DFT results

| Compound | Case | Theory | Remark | Result |
|---|---|---|---|---|
| bcc Mo bicrystal containing interstitial C at an asymmetric Σ75 boundary, (3 -4 0)∥(2 -11 10), misoriented by 52.2° | site ranked 3 of 140 from the most stable by a learned potential, 0.67 solute atoms per nm² | PBEsol + Landauer transport | the same calculation in r2SCAN missed its lab check on pure metals' clean boundaries | change in specific resistance relative to the clean grain boundary 0.024 fΩ m²; resistance-area product 0.930 fΩ m²; mean reflection coefficient for electrons arriving from the (3 -4 0) grain 53.4 %; mean reflection coefficient for electrons arriving from the (2 -11 10) grain 52.7 %; G/A (Landauer) 0.5707 ×10¹⁵ S/m² |
| interstitial H at the Σ3 (112)[1-10] symmetric tilt grain boundary in fluorite CoSi2 | 2.89 solute atoms per nm² | r2SCAN + Landauer transport | this method missed its lab check on pure metals' clean boundaries; the solute changed the boundary's structure; may not be converged | change in specific resistance relative to the clean grain boundary -0.62 fΩ m²; resistance-area product 1.09 fΩ m²; average probability of electron reflection 46.8 %; G/A (Landauer) 0.4315 ×10¹⁵ S/m² |
| Cu at the Σ9 (221)[1-10] symmetric tilt grain boundary in fcc Rh | substituting for Rh, 2.31 solute atoms per nm² | r2SCAN + Landauer transport | this method missed its lab check on pure metals' clean boundaries; may not be converged | change in specific resistance relative to the clean grain boundary 0.087 fΩ m²; resistance-area product 0.491 fΩ m²; average probability of electron reflection 52.5 %; G/A (Landauer) 1.070 ×10¹⁵ S/m² |
| P-decorated Σ9 [1-10] (221) symmetrical tilt GB in CsCl-type NiAl (P on Ni sites) | 1.35 solute atoms per nm² | r2SCAN + Landauer transport | this method missed its lab check on pure metals' clean boundaries; a lower structure may exist; may not be converged | change in specific resistance relative to the clean grain boundary -0.030 fΩ m²; resistance-area product 1.09 fΩ m²; average probability of electron reflection 53.5 %; G/A (Landauer) 0.4929 ×10¹⁵ S/m² |
| interstitially dissolved carbon at the asymmetric 86° boundary between (8 -9 1 5) and (4 -3 -1 -15) facing planes in hcp ruthenium | site ranked 44 of 84 from the most stable by a learned potential, 0.97 solute atoms per nm² | LAK + Landauer transport | the same calculation in r2SCAN missed its lab check on pure metals' clean boundaries | change in specific resistance relative to the clean grain boundary 0.028 fΩ m²; resistance-area product 0.850 fΩ m²; mean reflection coefficient for electrons arriving from the (8 -9 1 5) grain 55.4 %; mean reflection coefficient for electrons arriving from the (4 -3 -1 -15) grain 61.2 %; G/A (Landauer) 0.6858 ×10¹⁵ S/m² |
| interstitial C at the Σ3 (112)[1-10] symmetric tilt grain boundary in CsCl-type RuAl | 1.15 solute atoms per nm² | r2SCAN + Landauer transport | this method missed its lab check on pure metals' clean boundaries | change in specific resistance relative to the clean grain boundary 0.065 fΩ m²; resistance-area product 0.720 fΩ m²; average probability of electron reflection 49.5 %; G/A (Landauer) 0.6881 ×10¹⁵ S/m² |
| N-doped Σ5 (210)[001] symmetric tilt grain boundary in fcc Cu | interstitial, 3.5 solute atoms per nm² | r2SCAN + Landauer transport | this method missed its lab check on pure metals' clean boundaries; the solute changed the boundary's structure | change in specific resistance relative to the clean grain boundary 0.546 fΩ m²; resistance-area product 0.688 fΩ m²; average probability of electron reflection 44.3 %; G/A (Landauer) 0.6447 ×10¹⁵ S/m² |
| Mn-doped Σ5 (210)[001] symmetric tilt grain boundary in fcc Ir | substituting for Ir, 3.03 solute atoms per nm² | r2SCAN + Landauer transport | this method missed its lab check on pure metals' clean boundaries; what a magnetic solute adds depends strongly on the functional; may not be converged | change in specific resistance relative to the clean grain boundary 0.139 fΩ m²; resistance-area product 0.594 fΩ m²; average probability of electron reflection 54.9 %; G/A (Landauer) 0.9234 ×10¹⁵ S/m² |
| P substituting for Ni at the (101) twin boundary in MnP-type NiSi | 0.99 solute atoms per nm² | r2SCAN + Landauer transport | this method missed its lab check on pure metals' clean boundaries; a lower structure may exist; may not be converged | change in specific resistance relative to the clean grain boundary -0.050 fΩ m²; resistance-area product 1.63 fΩ m²; average probability of electron reflection 50.4 %; G/A (Landauer) 0.3095 ×10¹⁵ S/m² |
| interstitially O-doped (011) twin boundary of C54-TiSi<sub>2</sub> | 0.88 solute atoms per nm², with a the shortest axis and c the longest | LAK + Landauer transport | the same calculation in r2SCAN missed its lab check on pure metals' clean boundaries; may not be converged | change in specific resistance relative to the clean grain boundary 0.217 fΩ m²; resistance-area product 1.03 fΩ m²; average probability of electron reflection 38.7 %; G/A (Landauer) 0.3771 ×10¹⁵ S/m² |
| interstitial O at the Σ5 (210)[001] symmetric tilt grain boundary in L12 Al3Sc | 2.68 solute atoms per nm² | LAK + Landauer transport | the same calculation in r2SCAN missed its lab check on pure metals' clean boundaries; may not be converged | change in specific resistance relative to the clean grain boundary 0.62 fΩ m²; resistance-area product 2.18 fΩ m²; average probability of electron reflection 55.6 %; G/A (Landauer) 0.2548 ×10¹⁵ S/m² |
| Mn substituting for Al at the (211) twin boundary in θ-CuAl2 | 2.71 solute atoms per nm² | LDA + Landauer transport | the same calculation in r2SCAN missed its lab check on pure metals' clean boundaries; may include another fault beside the boundary; what a magnetic solute adds depends strongly on the functional; may not be converged | change in specific resistance relative to the clean grain boundary 0.247 fΩ m²; resistance-area product 1.10 fΩ m²; average probability of electron reflection 52.3 %; G/A (Landauer) 0.4772 ×10¹⁵ S/m² |
| interstitial H at the (112)[1-10] symmetric tilt grain boundary in C11b MoSi2 | 1.22 solute atoms per nm² | LAK + Landauer transport | the same calculation in r2SCAN missed its lab check on pure metals' clean boundaries; may not be converged; sensitive to the cell, as the crystal has few channels | change in specific resistance relative to the clean grain boundary -3.6 fΩ m²; resistance-area product 12.7 fΩ m²; average probability of electron reflection 59.7 %; G/A (Landauer) 0.04688 ×10¹⁵ S/m² |